Simulation summary

* CaMgPt2Si2 (P-3m1), (0001) surface plane, Ca-terminated, with PtSi beneath: r2SCAN WF 3.1 eV
* ScCoSi (Pnma), (1 0 0) surface plane, Sc-terminated, with Co beneath: r2SCAN WF 2.7 eV
* LaPdCd2 (Cmcm), (1 1 2) surface plane, PdCd-terminated, with LaCd beneath: r2SCAN WF 3.6 eV
* BaGa2H2 (P-3m1), (10-11) surface plane, Ga-terminated, with Ba beneath: r2SCAN WF 3.0 eV
* rock-salt indium arsenide, (1 1 0) surface plane, InAs-terminated, with InAs beneath: r2SCAN WF 4.7 eV [experiment: InAs (F-43m): work function = 4.9 eV (single crystal, (110) face, n-type)]
* Mn4As3 (C2/m), (0 0 1) surface plane, terminated by half a layer of Mn, with Mn and As beneath: r2SCAN WF 3.9 eV
* Ba3Sc2Cr2As2O5 (I4/mmm), (0 0 1) surface plane, As-terminated, with 2 Cr beneath: r2SCAN WF 5.2 eV
* PrMnSi (P4/nmm), (0 0 1) surface plane, Pr-terminated, with Si beneath: r2SCAN WF 2.6 eV
* MoZn6 (Fm-3m), (1 1 1) surface plane, terminated by 3 Zn, with MoZn3 beneath: r2SCAN WF 4.0 eV
* Mg5Pd6Si (Cmmm), (0 1 0) surface plane, terminated by 2 Mg, with 2 Pd beneath: r2SCAN WF 4.1 eV
* tantalum disilicide (I4/mmm), (1 1 0) surface plane, TaSi2-terminated, with TaSi2 beneath: r2SCAN WF 4.0 eV [experiment: TaSi2 (P6222): work function = 4.71 eV (298 K)]
* Zr8C2N3 (C2/m), (0 0 1) surface plane, Zr-terminated, with Zr and 2 N beneath: r2SCAN WF 3.4 eV
* Co2FeGa (Fm-3m), (111) surface, ending in half a plane of Ga over Co: r2SCAN WF 4.7 eV
* Ca4PtZn3 (Pmm2), (100) surface, ending in Ca2PtZn over Ca2Zn2: r2SCAN WF 3.0 eV
* Nb4FeP (P4/mcc), (1 1 0) surface plane, terminated by half a layer of Nb, with Nb beneath: r2SCAN WF 3.5 eV
* Ni3In2S2 (R-3m), (10-11) surface plane, NiIn-terminated, with S beneath: r2SCAN WF 4.5 eV